DFT results

| formula | case | method | remark | E(pre-reaction complex) − E(empty glass) − E(free molecule) [eV] |
|---|---|---|---|---|
| a-SiCN:H (39 at.% H, Si36N22C28H54) | reaction Si-CH3 + H2S → Si-SH + CH4 of one molecule with one Si-CH3 bond, at one 1.86 Å bond picked as typical, with the attacked Si bonded to 2 N and 2 C, and the leaving C to 3 H and 1 Si at angles of 110°, 111° and 112° to the bond | r²SCAN on r²SCAN+rVV10 geometries | not checked against measurements; the glass is a bond-switching model | 0.09 |
| organosilicate glass (SiCOH) with two methyl groups to three Si (modelled as Si27C18O45H54) | reaction Si-O + HCl → Si-Cl + H-O of one molecule with one Si-O bond, at one 1.62 Å bond picked as typical, with the attacked Si bonded to 3 O and 1 C, and the leaving O to 2 Si at an angle of 150° to the bond | rev-vdW-DF2 on r²SCAN+rVV10 geometries | not checked against measurements; the glass is a bond-switching model | -0.36 |
| a-SiN:H with 20 at.% H (Si44N62H26 model) | reaction Si-N + H2S → Si-SH + H-N of one molecule with one Si-N bond, at one 1.79 Å bond picked for a low transition state, for a low product and as typical, with the attacked Si bonded to 1 H and 3 N, and the leaving N to 1 H and 2 Si at angles of 109° and 136° to the bond | PBE0-D3(BJ) on r²SCAN+rVV10 geometries | not checked against measurements; the glass is a bond-switching model; includes a lasting rearrangement of the glass | -0.21 |
| amorphous hydrogenated silicon carbide (a-SiC:H) containing 42 at.% hydrogen (Si40C44H60 model) | reaction Si-H + HCl → Si-Cl + H2 of one molecule with one Si-H bond, at one 1.49 Å bond picked for a low transition state, with the attacked Si bonded to 1 H and 3 C, and the leaving H to 1 Si | r²SCAN on r²SCAN+rVV10 geometries | not checked against measurements; the glass is a bond-switching model | 0.10 |